Simulation summary

Calculations on tetragonal Cr4Ru (I4/m) (biaxially strained by -2% in the (001) plane) with r²SCAN yield a lattice strain Δd/d_0 of the (001) planes of 1.642 %. With r²SCAN, we obtain for tetragonal MgZr3 (I4/mmm) (biaxially strained by +0.75% in the (001) plane) a lattice strain Δd/d_0 of the (001) planes of -0.644 %. With HSE06, we obtain for tetragonal Ag4Br5Na (I4/mmm) (biaxially strained by -1.6% in the (001) plane) a lattice strain Δd/d_0 of the (001) planes of 1.750 %. Calculations on Al2Se5 (I4/m) (-1% biaxial strain in the (001) plane) with r²SCAN yield a lattice strain Δd/d_0 of the (001) planes of 0.297 %. Calculations on alpha-Sr2VO4 (I4/mmm) (+2% biaxial strain in the (001) plane) with r²SCAN yield a lattice strain Δd/d_0 of the (001) planes of -1.676 %. Calculations on tetragonal Mg2O5Zn3 (I-4m2) (biaxially strained by -3% in the (001) plane) with r²SCAN yield a lattice strain Δd/d_0 of the (001) planes of 4.252 %. Calculations on tetragonal AgK2O4Sb (I-4) (biaxially strained by -1% in the (001) plane) with r²SCAN yield a lattice strain Δd/d_0 of the (001) planes of 1.588 %. With r²SCAN, we obtain for tetragonal La2MgY (P4mm) (biaxially strained by -0.8% in the (001) plane) a lattice strain Δd/d_0 of the (001) planes of 1.238 %. With HSE06, we obtain for tetragonal MnNa2S4Sn (I-4) (biaxially strained by +1% in the (001) plane) a lattice strain Δd/d_0 of the (001) planes of -2.061 %. With r²SCAN, we obtain for tetragonal CoLuOP (P4/nmm) (biaxially strained by -1.5% in the (001) plane) a lattice strain Δd/d_0 of the (001) planes of 1.428 %. Calculations on Ba2HfS2Se2 (I4/mmm) (-1.2% biaxial strain in the (001) plane) with HSE06 yield a lattice strain Δd/d_0 of the (001) planes of 0.636 %. With HSE06, we obtain for tetragonal CuInO3SSr2 (P4/nmm) (biaxially strained by +0.8% in the (001) plane) a lattice strain Δd/d_0 of the (001) planes of -0.771 %. With r²SCAN, we obtain for tetragonal Be2HgS4Zn (P-42m) (biaxially strained by +1% in the (001) plane) a lattice strain Δd/d_0 of the (001) planes of -1.050 %. Calculations on tetragonal Na2O4RbSb (I-42m) (biaxially strained by +2% in the (001) plane) with r²SCAN yield a lattice strain Δd/d_0 of the (001) planes of -2.049 %. With r²SCAN, we obtain for Zr2PdSb3 (P-4m2) (-1.5% biaxial strain in the (001) plane) a lattice strain Δd/d_0 of the (001) planes of 1.370 %. With HSE06, we obtain for tetragonal Cu3Sc3Se8Si (P-4) (biaxially strained by -3.6% in the (001) plane) a lattice strain Δd/d_0 of the (001) planes of 5.028 %. With r²SCAN, we obtain for tetragonal FrO4Rb2Ta (I-42m) (biaxially strained by +2% in the (001) plane) a lattice strain Δd/d_0 of the (001) planes of -2.219 %. Calculations on tetragonal B2NP (P-4m2) (biaxially strained by +2% in the (001) plane) with r²SCAN yield a lattice strain Δd/d_0 of the (001) planes of -0.857 %. With r²SCAN, we obtain for Ti2Pt2GeSi (P-4m2) (-1.2% biaxial strain in the (001) plane) a lattice strain Δd/d_0 of the (001) planes of 1.456 %.